Computed values

B2GP-PLYP-D3(BJ)//ωB97X-D3(BJ) run on gaseous MoBr4, name: molybdenum tetrabromide (remark: not checked against measurements) finished: VIE = 8.12 eV, ionization energy (adiabatic) = 8.10 eV, vertical EA = 2.00 eV, adiabatic electron affinity = 2.67 eV, anion VDE = 3.22 eV
ωB97M-V//ωB97X-D3(BJ) run on gaseous Au(N2), name: (dinitrogen)gold (remark: not checked against measurements) finished: VIE = 8.77 eV, adiabatic ionisation energy to the rearranged cation = 7.92 eV
PBE0-D3(BJ)//ωB97X-D3(BJ) run on gaseous SiHFBrI, name: bromofluoroiodosilane finished: VIE = 9.99 eV, ionization energy (adiabatic) = 9.76 eV
B2GP-PLYP-D3(BJ)//ωB97X-D3(BJ) run on gaseous GeH3Ph, name: phenylgermane (remark: not checked against measurements) finished: VIE = 9.21 eV, ionization energy (adiabatic) = 8.97 eV
ωB97M-V//ωB97X-D3(BJ) run on gaseous RhOCl2, name: dichlorooxorhodium (remark: not checked against measurements) finished: VIE = 10.72 eV, vertical EA = 3.06 eV, adiabatic electron affinity = 3.62 eV, anion VDE = 4.30 eV
PBE0-D3(BJ)//ωB97X-D3(BJ) run on gaseous Co(allyl)(CO)2, name: (allyl)dicarbonylcobalt (remark: not checked against measurements; the double hybrid and the other functionals disagree) finished: VIE = 6.95 eV, ionization energy (adiabatic) = 6.78 eV, adiabatic electron affinity = 0.91 eV
B2GP-PLYP-D3(BJ)//ωB97X-D3(BJ) run on gaseous MoF4(OH), name: tetrafluoro(hydroxo)molybdenum (remark: not checked against measurements) finished: VIE = 9.84 eV, vertical EA = 2.20 eV, adiabatic electron affinity = 2.88 eV, anion VDE = 3.42 eV
B2GP-PLYP-D3(BJ)//ωB97X-D3(BJ) run on gaseous CClBr, name: bromochloromethylene finished: VIE = 9.64 eV, ionization energy (adiabatic) = 8.83 eV
ωB97M-V//ωB97X-D3(BJ) run on gaseous Hf(NMe2)3(OiPr), name: tris(dimethylamido)(isopropoxo)hafnium (remark: not checked against measurements) finished: VIE = 7.69 eV, ionization energy (adiabatic) = 6.98 eV
r2SCAN-D4//ωB97X-D3(BJ) run on gaseous SnS2, name: tin disulfide (remark: not checked against measurements) finished: VIE = 9.47 eV, ionization energy (adiabatic) = 9.47 eV, vertical EA = 1.07 eV, adiabatic electron affinity = 2.38 eV, anion VDE = 3.03 eV
ωB97M-V//ωB97X-D3(BJ) run on gaseous CHF2CN, name: difluoroacetonitrile finished: VIE = 13.54 eV, ionization energy (adiabatic) = 13.00 eV
ωB97M-V//ωB97X-D3(BJ) run on gaseous Ti(OEt)2, name: diethoxotitanium (remark: not checked against measurements) finished: VIE = 6.44 eV, ionization energy (adiabatic) = 6.23 eV, vertical EA = 0.52 eV, adiabatic electron affinity = 0.61 eV, anion VDE = 0.61 eV
PBE0-D3(BJ)//ωB97X-D3(BJ) run on gaseous PdCp(OH), name: (cyclopentadienyl)(hydroxo)palladium (remark: not checked against measurements; a ground state's spin is unsure) finished: VIE = 7.63 eV, ionization energy (adiabatic) = 7.32 eV, vertical EA = 1.19 eV, adiabatic electron affinity = 1.76 eV
CCSD(T)//ωB97X-D3(BJ) run on gaseous SbH2(tBu), name: (tert-butyl)dihydridoantimony (remark: not checked against measurements) finished: VIE = 8.72 eV, ionization energy (adiabatic) = 8.25 eV
PBE0-D3(BJ)//ωB97X-D3(BJ) run on gaseous GaMeF, name: fluoro(methyl)gallium (remark: not checked against measurements) finished: VIE = 8.39 eV, ionization energy (adiabatic) = 7.30 eV, vertical EA = 1.20 eV, adiabatic electron affinity = 1.54 eV, anion VDE = 1.76 eV
PBE0-D3(BJ)//ωB97X-D3(BJ) run on gaseous GeH2(OH), name: dihydrido(hydroxo)germanium (remark: not checked against measurements) finished: VIE = 8.54 eV, ionization energy (adiabatic) = 7.55 eV, vertical EA = 0.87 eV, adiabatic electron affinity = 1.62 eV, anion VDE = 2.36 eV